When a sheet of PbAt₂ (R3̄m, #166) (1 monolayer) is calculated with r2SCAN+rVV10, the electron affinity is 3.72 eV.

When the (001) surface of AgInSn3 (C2/m) (11.6 Å film) is calculated with DFT-r2SCAN, the surface energy is 0.41 J/m2.

When Mg₂Sn₅ (P4/mbm, #127) is calculated with OFR2 (remark: doubtful: it includes the strain energy of another functional's geometry), the energy of formation is -0.02 eV/atom.

When a neutral Cu-site vacancy in TiAgCu₄ (F4̄3m, #216) (24-atom supercell, referenced to the pure elements) is calculated with DFT-HSE06 (remark: doubtful: it includes the strain energy of another functional's geometry), the defect formation energy is 0.72 eV.

We ran DFT-r2SCAN on a Lu-on-Y substitution in YSc₂Pd₄Zn (R3̄m, #166) (sublattice concentration 1/4) and found that its substitution energy is -0.11 eV.

When MgLu₂TiO₆(010) surface (P2₁/c, #14) (8.3 Å slab) is calculated with DFT-HSE06, the calculated smallest direct gap is 4.644 eV.

We ran DFT-r2SCAN on Au₃Ag₂In₃ (C2/m, #12) and found that its lattice constant a is 9.285 Å, its lattice constant b is 3.734 Å and its lattice constant c is 9.377 Å.

We ran DFT-PBEsol on a neutral Ga antisite on the Co site in ZrCoGa₂ (Cmcm, #63) (supercell size: 32 atoms) and found that its density of states within about 0.4 eV of the Fermi level is 0.410 states/eV per atom.

When Fe₄ZnGa (C2/m, #12) is calculated with DFT-PBEsol, the lowest optical phonon at the zone centre (negative if imaginary) is 109.7 cm⁻¹.

We ran HSE03 on wolframite-type ScTaO₄(110) surface (3.7 Å slab) and found that its ionization energy is 7.78 eV.

We ran r2SCAN+SOC on MgZn2-type YRu₂ (remark: doubtful: it includes the strain energy of another functional's geometry) and found that its energy of formation is -0.33 eV/atom.

When In₁₅Ga₉Te₁₂As₂Se₁₀ (Cm, #8) (two dopants in close proximity) is calculated with r2SCAN+rVV10 (remark: doubtful: the reference from which the result counts may be unsound), the interaction energy of the pair (negative for attraction) is -0.128 eV.

When a sheet of PbZnTe₂ (R3m, #160) (1 monolayer) is calculated with rVV10, the cleavage energy is 0.33 J/m2.

When CoNi₃(112̄0) surface (P6̄m2, #187) (7.4 Å slab) is calculated with DFT-HSE06 (remark: doubtful: it includes the strain energy of another functional's geometry), the surface energy is 1.52 J/m2.

When the (10-10) surface of Mg2Rh (P-62m) (19.4 Å film) is calculated with HSEsol (remark: doubtful: it includes the strain energy of another functional's geometry), the surface energy is 1.28 J/m2.

When the (0001) surface of IrRh3Cu3 (P63/m) (8.6 Å film) is calculated with DFT-r2SCAN, the calculated band gap is 0.00 eV.